{"compound": "SrSiN2", "space_group": "P21/c", "method": "diffusion Monte Carlo on cohesion (with LDA's fixed nodes)", "DMC atomization energy per atom [eV per atom]": 5.40}
{"compound": "wurtzite-derived Mg2SbN3", "method": "diffusion Monte Carlo on cohesion (with LDA's fixed nodes)", "DMC atomization energy per atom [eV per atom]": 3.97}
{"compound": "CaMgF4", "space_group": "C2/c", "method": "diffusion Monte Carlo on cohesion (with LDA's fixed nodes)", "DMC atomization energy per atom [eV per atom]": 5.14}
{"compound": "Cs2SiS3", "space_group": "C2/m", "method": "diffusion Monte Carlo on cohesion (with LDA's fixed nodes)", "DMC atomization energy per atom [eV per atom]": 3.87}
{"compound": "Li2(BF4)F", "space_group": "I41/amd", "method": "diffusion Monte Carlo on cohesion (with LDA's fixed nodes)", "DMC atomization energy per atom [eV per atom]": 4.92}
{"compound": "chalcopyrite BeSiAs2", "method": "diffusion Monte Carlo on cohesion (with LDA's fixed nodes)", "DMC atomization energy per atom [eV per atom]": 3.76}
{"compound": "RbCaPO4", "space_group": "P21/m", "method": "diffusion Monte Carlo on cohesion (with LDA's fixed nodes)", "DMC atomization energy per atom [eV per atom]": 5.34}
{"compound": "BaSr2AlO4F", "space_group": "I4/mcm", "method": "diffusion Monte Carlo on cohesion (with LDA's fixed nodes)", "DMC atomization energy per atom [eV per atom]": 5.64}